DFT-HSE06 run on Cu2 Mg1 Y1 (Fm-3m, #225) finished: bulk modulus = 68 GPa
DFT-HSE06 run on Ag3 Cu1 Ti2 (P-6m2, #187) finished: bulk modulus = 117 GPa